Crystal, Symmetry, Theory, Result
YZr2Co3, "P4/mmm, No. 123", r2SCAN, field gradient Vzz (Y) -5.57 ×10²¹ V/m²; field gradient's asymmetry (Y) 0.00; field gradient Vzz (Zr) 2.14 ×10²¹ V/m²; field gradient's asymmetry (Zr) 0.00; quadrupole coupling size (Zr) 9.12 MHz; highest NQR line (Zr) 2.74 MHz
Zr2Pd3, "Cmcm, No. 63", r2SCAN, field gradient Vzz (Zr) 2.47 ×10²¹ V/m²; field gradient's asymmetry (Zr) 0.30; quadrupole coupling size (Zr) 10.5 MHz; highest NQR line (Zr) 3.10 MHz
Rb2KLuI6, "Fm-3m, No. 225", r2SCAN+rVV10, field gradient Vzz (Rb) 0.00 ×10²¹ V/m²; field gradient Vzz (K) 0.00 ×10²¹ V/m²; field gradient Vzz (Lu) 0.00 ×10²¹ V/m²; field gradient Vzz (I) 12.5 ×10²¹ V/m²; field gradient's asymmetry (I) 0.00; quadrupole coupling size (I) 207 MHz
NdCo9Si2, "I41/amd, No. 141", r2SCAN, field gradient Vzz (Si) 2.17 ×10²¹ V/m²; field gradient's asymmetry (Si) 0.53
Cs2PtBr3Cl, "Amm2, No. 38", r2SCAN+rVV10, field gradient Vzz (Cs) -4.76 ×10²¹ V/m²; field gradient's asymmetry (Cs) 0.95; quadrupole coupling size (Cs) 0.395 MHz; highest NQR line (Cs) 0.076 MHz; field gradient Vzz (Cl) 19.2 ×10²¹ V/m²; field gradient's asymmetry (Cl) 0.19
Ba2LaAl2As4, "C2/m, No. 12", r2SCAN+rVV10, field gradient Vzz (Ba) 1.70 ×10²¹ V/m²; field gradient's asymmetry (Ba) 0.86; quadrupole coupling size (Ba) 9.72 MHz; highest NQR line (Ba) 5.43 MHz; field gradient Vzz (La) 12.4 ×10²¹ V/m²; field gradient's asymmetry (La) 0.14
K3CuP2S7, "P21/c, No. 14", r2SCAN+rVV10, field gradient Vzz (Cu) 8.80 ×10²¹ V/m²; field gradient's asymmetry (Cu) 0.01; quadrupole coupling size (Cu) 46.8 MHz; highest NQR line (Cu) 23.4 MHz
CaScAu4Ga2, "R-3m, No. 166", r2SCAN, field gradient Vzz (Ca) -0.08 ×10²¹ V/m²; field gradient's asymmetry (Ca) 0.00; quadrupole coupling size (Ca) 0.075 MHz; highest NQR line (Ca) 0.016 MHz; field gradient Vzz (Sc) -0.16 ×10²¹ V/m²; field gradient's asymmetry (Sc) 0.00
Sc5Ni3, "P63/mcm, No. 193", r2SCAN, field gradient Vzz (Ni) -1.53 ×10²¹ V/m²; field gradient's asymmetry (Ni) 0.95; quadrupole coupling size (Ni) 6.00 MHz; highest NQR line (Ni) 3.42 MHz
SrPdZnGe2, "I-4m2, No. 119", r2SCAN, field gradient Vzz (Ge) 5.73 ×10²¹ V/m²; field gradient's asymmetry (Ge) 0.06; quadrupole coupling size (Ge) 27.1 MHz; highest NQR line (Ge) 4.52 MHz
YRh2Si, "P63/mmc, No. 194", r2SCAN, field gradient Vzz (Rh) 6.03 ×10²¹ V/m²; field gradient's asymmetry (Rh) 0.80
Gd2SnS5, "Pbam, No. 55", r2SCAN, field gradient Vzz (Gd) 10.0 ×10²¹ V/m²; field gradient's asymmetry (Gd) 0.71; quadrupole coupling size (Gd) 308 MHz; highest NQR line (Gd) 167 MHz; field gradient Vzz (Sn) 2.82 ×10²¹ V/m²; field gradient's asymmetry (Sn) 0.74
Sc5NiPt4, "P4/mmm, No. 123", r2SCAN, field gradient Vzz (Ni) 0.19 ×10²¹ V/m²; field gradient's asymmetry (Ni) 0.00; quadrupole coupling size (Ni) 0.729 MHz; highest NQR line (Ni) 0.365 MHz
Sc4AuZn3, P4/mmm, r2SCAN, field gradient Vzz (Sc) -0.93 ×10²¹ V/m²; field gradient's asymmetry (Sc) 0.80; quadrupole coupling size (Sc) 4.94 MHz; highest NQR line (Sc) 0.987 MHz
Sr2Pd3Al5, "Ibam, No. 72", r2SCAN, field gradient Vzz (Sr) 0.84 ×10²¹ V/m²; field gradient's asymmetry (Sr) 0.71; quadrupole coupling size (Sr) 6.16 MHz; highest NQR line (Sr) 0.984 MHz
Cs3(HSeO4)(SeO4), "P21/m, No. 11", r2SCAN, field gradient Vzz (H) 1.69 ×10²¹ V/m²; field gradient's asymmetry (H) 0.28; quadrupole coupling size (H) 0.117 MHz; highest NQR line (H) 0.096 MHz
Al2MoF9, "P-3m1, No. 164", r2SCAN+U, field gradient Vzz (Al) 0.123 ×10²¹ V/m²; field gradient's asymmetry (Al) 0.00; quadrupole coupling size (Al) 0.435 MHz; highest NQR line (Al) 0.130 MHz; field gradient Vzz (Mo) -2.21 ×10²¹ V/m²; field gradient's asymmetry (Mo) 0.00
Tl2CeCu2Se4, "C2/m, No. 12", r2SCAN+rVV10, field gradient Vzz (Tl) -2.51 ×10²¹ V/m²; field gradient's asymmetry (Tl) 0.01; field gradient Vzz (Cu) 0.98 ×10²¹ V/m²; field gradient's asymmetry (Cu) 0.71; quadrupole coupling size (Cu) 5.23 MHz; highest NQR line (Cu) 2.82 MHz
Mg2Au9Zn3, C222, r2SCAN, field gradient Vzz (Mg) 1.38 ×10²¹ V/m²; field gradient's asymmetry (Mg) 0.05; quadrupole coupling size (Mg) 6.65 MHz; highest NQR line (Mg) 1.99 MHz
NaCaSiO3(OH), P21, r2SCAN, field gradient Vzz (Na) 1.85 ×10²¹ V/m²; field gradient's asymmetry (Na) 0.46; quadrupole coupling size (Na) 4.66 MHz; highest NQR line (Na) 2.41 MHz; field gradient Vzz (Ca) -1.90 ×10²¹ V/m²; field gradient's asymmetry (Ca) 0.19
Rb2Ac2ZrS6, C2/m, r2SCAN+rVV10, field gradient Vzz (Rb) -4.33 ×10²¹ V/m²; field gradient's asymmetry (Rb) 0.19; quadrupole coupling size (Rb) 14.0 MHz; highest NQR line (Rb) 7.03 MHz; field gradient Vzz (Ac) 18.7 ×10²¹ V/m²; field gradient's asymmetry (Ac) 0.18
CeYbSi2O7, C2, r2SCAN+U, field gradient Vzz (Si) 2.21 ×10²¹ V/m²; field gradient's asymmetry (Si) 0.32
ScZrNi10, "Pmmm, No. 47", r2SCAN, field gradient Vzz (Sc) 4.10 ×10²¹ V/m²; field gradient's asymmetry (Sc) 0.04; quadrupole coupling size (Sc) 21.8 MHz; highest NQR line (Sc) 4.67 MHz; field gradient Vzz (Zr) 9.53 ×10²¹ V/m²; field gradient's asymmetry (Zr) 0.04
Mg4InSn, "P4/mmm, No. 123", r2SCAN, field gradient Vzz (Mg) -0.07 ×10²¹ V/m²; field gradient's asymmetry (Mg) 0.09; quadrupole coupling size (Mg) 0.351 MHz; highest NQR line (Mg) 0.105 MHz; field gradient Vzz (In) -6.82 ×10²¹ V/m²; field gradient's asymmetry (In) 0.00
CsMgCl3, "P63/mmc, No. 194", r2SCAN+rVV10, field gradient Vzz (Cs) 3.53 ×10²¹ V/m²; field gradient's asymmetry (Cs) 0.00; quadrupole coupling size (Cs) 0.293 MHz; highest NQR line (Cs) 0.063 MHz; field gradient Vzz (Mg) -0.23 ×10²¹ V/m²; field gradient's asymmetry (Mg) 0.00
Ba3WN4, "Pmn21, No. 31", r2SCAN, field gradient Vzz (W) 15.6 ×10²¹ V/m²; field gradient's asymmetry (W) 0.36
AgCu3Cr4O12, Im-3, r2SCAN+U, field gradient Vzz (Cr) -1.80 ×10²¹ V/m²; field gradient's asymmetry (Cr) 0.68; quadrupole coupling size (Cr) 6.54 MHz; highest NQR line (Cr) 3.51 MHz; field gradient Vzz (O) -10.0 ×10²¹ V/m²; field gradient's asymmetry (O) 0.59
Ti5Ta4Nb, "C2/m, No. 12", r2SCAN, field gradient Vzz (Nb) 3.14 ×10²¹ V/m²; field gradient's asymmetry (Nb) 0.34; quadrupole coupling size (Nb) 24.3 MHz; highest NQR line (Nb) 4.01 MHz
SrAg2Al2, "I4/mmm, No. 139", r2SCAN, field gradient Vzz (Sr) 2.41 ×10²¹ V/m²; field gradient's asymmetry (Sr) 0.00; quadrupole coupling size (Sr) 17.8 MHz; highest NQR line (Sr) 2.96 MHz; field gradient Vzz (Al) -0.78 ×10²¹ V/m²; field gradient's asymmetry (Al) 0.00
Bi2CoTiO6, "Pm, No. 6", r2SCAN+U, field gradient Vzz (Co) -8.32 ×10²¹ V/m²; field gradient's asymmetry (Co) 0.28; quadrupole coupling size (Co) 84.5 MHz; highest NQR line (Co) 18.0 MHz; field gradient Vzz (Ti) -1.12 ×10²¹ V/m²; field gradient's asymmetry (Ti) 0.98
Ni3PdN, Cmmm, r2SCAN, field gradient Vzz (N) -1.83 ×10²¹ V/m²; field gradient's asymmetry (N) 0.05; quadrupole coupling size (N) 0.906 MHz; highest NQR line (N) 0.692 MHz
ScRh4ZnAl2, P4/mmm, r2SCAN, field gradient Vzz (Zn) 0.25 ×10²¹ V/m²; field gradient's asymmetry (Zn) 0.00; quadrupole coupling size (Zn) 0.748 MHz; highest NQR line (Zn) 0.224 MHz